Computed values

| Crystal | Symmetry | Theory | Result | measured |
|---|---|---|---|---|
| La5RhTe4 | I4/mmm | r2SCAN+rVV10 | ε″ (interband, 0.5 eV) 36; ε″ (interband, 0.75 eV) 22; ε″ (interband, 1 eV) 7.9; ε″ (interband, 1.25 eV) 5.3; ε″ (interband, 1.5 eV) 4.7; ε″ (interband, 2 eV) 4.2 | - |
| TeCl4 | C2/c | r2SCAN+rVV10 | ΔE_hull 0.0 meV/atom; E_coh per atom 2.35 eV/atom; volumetric mass density 3.07 g cm⁻³; ΔEf with SOC -0.793 eV/atom | cohesive energy 2.11 eV per atom (heats of formation), density 3.01 g/cm³ (single crystal), formation enthalpy -326.4 kJ/mol (298 K) |
| SrN2 | P4_2/mnm | r2SCAN | m* of holes parallel to the (001) plane 1.6 m0; m*h,∥c 3.8 m0 | - |
| HfTeSe | P3m1 | r2SCAN+rVV10 | interband absorption onset energy 0.93 eV; negative of the ratio of the real to the imaginary part of the permittivity at 633 nm 0.16; solar energy absorption of an opaque layer 58 %; VLT (10 nm film) 43 %; hyperbolic bandwidth 0.00 eV; absorptive part ε2 of the interband dielectric function averaged from 800 to 2500 nm 4.7 | - |
| Na6MnTe4 | P6_3mc | r2SCAN+rVV10 | electric field gradient (EFG) Vzz at manganese nuclei 0.28 ×10²¹ V/m²; quadrupole asymmetry parameter for manganese 0.03; size of the Mn NMR quadrupolar coupling CQ 2.26 MHz; maximum manganese nuclear quadrupole resonance (NQR) frequency 0.676 MHz | - |
| NbCrSi | Pnma | r2SCAN | average QTAIM atomic volume of Nb 14.9 Å^3; average QTAIM atomic volume of Cr 11.7 Å^3; average QTAIM atomic volume of Si 17.4 Å^3 | - |
| Na2CeMnSe4 | P2/m | r2SCAN | ΔHf -1.5 eV/atom | - |
| Rb2Na3CuAs2 | P63/mmc | r2SCAN+rVV10 | As 4p orbital occupancy per atom 4.7; centroid of the occupied As 4p PDOS (E_VBM = 0) -1.41 eV | - |